DFT results

Compound, Symmetry, Functional, Result, experiment
cubic titanium disulphide, #227, HSE06, calculated maximum bandgap in the neighbourhood of the Fermi energy 0.274 eV; calculated E_gap (HOMO-LUMO) 0.274 eV, "TiS2 (C6, P-3m1): optical gap 0.7 eV (298 K, Ti1+xS2, x near 0)"
MgZrZnSn, P-1, GAM, electronic DOS in a window of about ±0.4 eV centered on the Fermi energy 0.395 states/eV per atom, -